First-principles data

rev-vdW-DF2 predicts that N(CH₃)₂* release from Mo((CH₃)₃CN)2(N(CH₃)₂)2* to form Mo((CH₃)₃CN)2(N(CH₃)₂)* on Mo(321) bearing a coadsorbed O layer of 7.8 atoms per nm² (surface cell area 1.67 nm²) (remark: this method missed its lab check on clean surfaces' barriers; the layer rearranges into a higher form than its reference, and a lower one may exist; it may split as it lands) has an intrinsic activation energy of the surface step, from the adsorbed reactant of 0.56 eV.

RPBE//rev-vdW-DF2 gives the step c-[CH₂CH₂CH₂CHCHCH](ad) → chd(ad) + H(ad) on the (100) facet of Ir (chd: 1,3-cyclohexadiene) an intrinsic activation energy of the surface step, from the adsorbed reactant of 0.48 eV.

RPBE//rev-vdW-DF2 gives the surface reaction SiHBr₃(a) → SiHBr₂(a) + Br(a) on the Si termination of HfSi(210) (unit cell axes b < c < a) (remark: the barrier may be too low, as DFT didn't follow the whole path; it probably has a faster way to split) an intrinsic activation energy of the surface step, from the adsorbed reactant of 0.03 eV and a transition-state level on the energy profile, with the gas-phase reactant as zero of -0.74 eV.

r2SCAN+rVV10//rev-vdW-DF2 gives the reaction Rh(Me-amd)(CO)2* → Rh(CH3NC(CH3)NCH2)(CO)2* + H* on Rh(111) precovered with 1.9 Me-amd per nm² (1.57 nm² cell, Me-amd: N,N'-dimethylacetamidinate) (remark: the same calculation in rev-vdW-DF2 missed its lab check on clean surfaces' barriers; the slab's lower magnetic state isn't used) an intrinsic activation energy of the surface step, from the adsorbed reactant of 0.84 eV and a transition-state level on the energy profile, with the gas-phase reactant as zero of -3.17 eV.

RPBE//rev-vdW-DF2 predicts that the reaction SiH3Cl* → SiH2Cl* + H* on Si-terminated CoSi2(111) precovered with 3.4 acac per nm² (1.49 nm² cell, acac: acetylacetonate) (remark: the layer has a lower arrangement that the search missed; a lower path, on which other bonds change too, may exist; a lower path may have been missed; DFT didn't follow the whole path; the reactant is unbound in this method, so this means little) has an intrinsic activation energy of the surface step, from the adsorbed reactant of 2.00 eV.

rev-vdW-DF2 predicts that the reaction CH3CH(CH3)OH* → CH3CH(CH3)O* + H* on Si/Ti-terminated Ti5Si3(0001) (remark: this method missed its lab check; the program warned about an electronic state; the saddle is mainly another motion than the bond's breaking) has an intrinsic activation energy of the surface step, from the adsorbed reactant of 0.09 eV and a transition-state level on the energy profile, with the gas-phase reactant as zero of -1.12 eV.

r2SCAN+rVV10//rev-vdW-DF2 predicts that H₂* dissociation to 2 H* on NiSi₂(111) (Si-terminated, 13.0 Ni/nm² precoverage) (surface cell area 1.15 nm²) (remark: the same calculation in rev-vdW-DF2 missed its lab check on clean surfaces' barriers) has an intrinsic activation energy of the surface step, from the adsorbed reactant of 0.47 eV, a reverse Ea relative to isolated adsorbed products of 0.34 eV and a transition-state level on the energy profile, with the gas-phase reactant as zero of -0.23 eV.

optB88-vdW//rev-vdW-DF2 predicts that the reaction AlH(Cp)* → Al(Cp)* + H* on Al/Cu-terminated η2-CuAl(001) (axes b < c < a) (remark: the same calculation in rev-vdW-DF2 missed its lab check) has an intrinsic activation energy of the surface step, from the adsorbed reactant of 0.44 eV.

optB88-vdW//rev-vdW-DF2 predicts that the elementary step Ni(CH₂CHCH₂)₂(ads) → Ni(CH₂CHCH₂)(CH₂CHCH)(ads) + H(ads) on Ni-terminated δ-Ni₂Si(100) (cell axes b < a < c) at Ni precoverage of 22.9 nm⁻² (surface cell area 1.05 nm²) (remark: the same calculation in rev-vdW-DF2 missed its lab check on clean surfaces' barriers; close to its periodic image, so may depend on the cell's size; an adsorbed state may be short-lived; the program warned about an electronic state) has an intrinsic activation energy of the surface step, from the adsorbed reactant of 0.55 eV.

rev-vdW-DF2 predicts that the reaction NH* → H* + N* on Pt(111) (remark: this method missed its lab check) has an intrinsic activation energy of the surface step, from the adsorbed reactant of 1.31 eV.

r2SCAN+rVV10//rev-vdW-DF2 gives the reaction Ru(cymene)(tmm)* → Ru(cymene)* + tmm* on Ru(0001) precovered with 1.9 tmm per nm² (1.59 nm² cell, cymene: p-cymene, tmm: trimethylenemethane) (remark: the same calculation in rev-vdW-DF2 missed its lab check on clean surfaces' barriers; only an estimate, as no saddle converged) an intrinsic activation energy of the surface step, from the adsorbed reactant of 1.55 eV and a transition-state level on the energy profile, with the gas-phase reactant as zero of 0.36 eV.

r2SCAN+rVV10//rev-vdW-DF2 gives the reaction [CH3][N]1[SiH]2[N]([CH3])[C]12[CH3]* → cyclo[C(CH3)(NCH3)N(CH3)SiH]* on Ni(111) (remark: the same calculation in rev-vdW-DF2 missed its lab check; it probably has a faster way to split; only an estimate, as no saddle converged; the top lies below the separated reactants or products) an intrinsic activation energy of the surface step, from the adsorbed reactant of 0.68 eV and a transition-state level on the energy profile, with the gas-phase reactant as zero of -3.22 eV.

optB88-vdW//rev-vdW-DF2 gives the reaction Ru(acac)(CO)2* → Ru(acac)(CO)* + CO* on Al/Ru-terminated RuAl(110) (acac: acetylacetonate) (remark: the same calculation in rev-vdW-DF2 missed its lab check) an intrinsic activation energy of the surface step, from the adsorbed reactant of 0.59 eV.

optB88-vdW//rev-vdW-DF2 predicts that the reaction SiBr2N(CH3)2* → N(CH3)2* + SiBr2* on Si/Ti-terminated C54-TiSi2(131) (axes a < b < c) (remark: the same calculation in rev-vdW-DF2 missed its lab check; a bond is so stretched that an adsorbate may be little more than its pieces; only an estimate, as no saddle converged; a reactant or product has no intact minimum; further bonds break past the saddle) has an intrinsic activation energy of the surface step, from the adsorbed reactant of 0.73 eV.

RPBE//rev-vdW-DF2 gives the reaction Al(N(CH3)2)3* → Al(N(CH3)2)2* + N(CH3)2* on Al-terminated θ-CuAl2(001) precovered with 6.6 I per nm² (surface cell area 1.83 nm²) (remark: the surface itself rearranges; only an estimate, as no saddle converged; further bonds break past the saddle; the reactant is unbound in this method, so this means little) an intrinsic activation energy of the surface step, from the adsorbed reactant of 4.35 eV.

optB88-vdW//rev-vdW-DF2 gives the reaction Ni(CH2CHCH2)(Cp)* → Ni(CH2CHCH)(Cp)* + H* on Ni/Si-terminated NiSi(111) precovered with 5.2 Cl per nm² (1.16 nm² cell) (remark: the same calculation in rev-vdW-DF2 missed its lab check on clean surfaces' barriers; the layer rearranges into a higher form than its reference, and a lower one may exist; the search may have missed a lower arrangement of the layer; the barrier may be too low, as DFT didn't follow the whole path) an intrinsic activation energy of the surface step, from the adsorbed reactant of 0.75 eV.

optB88-vdW//rev-vdW-DF2 predicts that the reaction Co(CH2CHCH2)(CO)3* → Co(CO)3* + CH2CHCH2* on Co/Si-terminated CoSi(100) precovered with 2.6 N(CH3)2 per nm² (1.56 nm² cell) (remark: the same calculation in rev-vdW-DF2 missed its lab check on clean surfaces' barriers; an adsorbed state may be short-lived; the path may rise further; only an estimate, as no saddle converged; further bonds break past the saddle) has an intrinsic activation energy of the surface step, from the adsorbed reactant of 0.49 eV.

rev-vdW-DF2 gives I loss from adsorbed AlI₃ to give AlI₂* and I* on the Al/Sc termination of Al₃Sc(111) after preadsorption of 4.3 N(CH₃)₂/nm² (surface cell area 1.16 nm²) (remark: this method missed its lab check on clean surfaces' barriers; an adsorbed state may be short-lived; the layer rearranges into a higher form than its reference, and a lower one may exist) an intrinsic activation energy of the surface step, from the adsorbed reactant of 0.72 eV.

optB88-vdW//rev-vdW-DF2 gives the reaction Mo(NH3)(CO)4* → Mo(NH2)(CO)4* + H* on Mo/N-terminated β-Mo2N(001) (remark: the same calculation in rev-vdW-DF2 missed its lab check) an intrinsic activation energy of the surface step, from the adsorbed reactant of 1.11 eV.

RPBE//rev-vdW-DF2 gives the reaction Al(CH3)2ClI* → Al(CH3)2Cl* + I* on Al-terminated D023-ZrAl3(110) (remark: the saddle is mainly another motion than the bond's breaking) an intrinsic activation energy of the surface step, from the adsorbed reactant of 0.57 eV.

RPBE//rev-vdW-DF2 predicts that the bond scission of adsorbed CH₃N(C)CHCH(O)N(CH₂)CH₃ that gives CH₃N(C)CHCH(O)N(CH)CH₃* and H* on cobalt (0001) has an intrinsic activation energy of the surface step, from the adsorbed reactant of 0.77 eV.

optB88-vdW//rev-vdW-DF2 gives Al(CH₃)₃* → Al(CH₃)₂* + CH₃* on the (110) face of CoAl, Al/Co-terminated, with 3.3 CH₂CHCH₂ nm⁻² preadsorbed (surface cell area 0.91 nm²) (remark: the same calculation in rev-vdW-DF2 missed its lab check on clean surfaces' barriers; only an estimate, as no saddle converged; DFT didn't follow the whole path) an intrinsic activation energy of the surface step, from the adsorbed reactant of 0.52 eV, a reverse Ea relative to isolated adsorbed products of 1.45 eV and a transition-state level on the energy profile, with the gas-phase reactant as zero of -0.38 eV.

RPBE//rev-vdW-DF2 predicts that Si₃H₈* dissociation into SiH₃SiHSiH₃* + H* on ScSi(010) (Sc/Si termination, c < a < b setting) (remark: it probably has a faster way to split) has an intrinsic activation energy of the surface step, from the adsorbed reactant of 0.16 eV and a transition-state level on the energy profile, with the gas-phase reactant as zero of -0.79 eV.

RPBE//rev-vdW-DF2 predicts that the reaction NiCp(NO)* → Ni(Cp)* + NO* on Al/Ni-terminated NiAl(110) precovered with 10.7 H per nm² (0.94 nm² cell) (remark: the layer rearranges into a higher form than its reference, and a lower one may exist; the barrier may be too high, as the path starts above the reactants' lowest state) has an intrinsic activation energy of the surface step, from the adsorbed reactant of 1.03 eV.